Simulation summary

crystal & system & functional & remark & r(N-Ga) at the TS, bond formed [angstrom] & r(B-F) at the TS, bond formed [angstrom] & B-N separation at the saddle point (bond broken in the reaction) [angstrom] & F–Ga distance at the saddle point, shorter of two bonds broken by the reaction [angstrom] & F-Ga distance at the transition state, a bond that the reaction breaks, longer of two [angstrom] & lower limit of the imaginary vibrational frequency at the transition state [cm-1] \\
\hline
fluorinated β-Ga₂O₃(010), θ(F) = 11.6 nm⁻² & ligand transfer F* + B(NMe2)3 → NMe2* + BF(NMe2)2, which hands NMe2 to a top Ga atom (originally bonded to 3 F and 2 O), 1.37 nm² slab cell & r²SCAN+rVV10 & the surface is metastable, as it has a lower form & 1.90 & 1.50 & 2.45 & 1.89 & 2.99 & 92 \\